Computed values

| Formula | Symmetry | Method | γ_surf [J/m²] |
|---|---|---|---|
| (0 1 0) pyroxene CaMnGe2O6 surface | - | r2SCAN+U | 0.87 |
| (1 0 2) Ca3PtZn2 surface | Pnma | r²SCAN | 0.66 |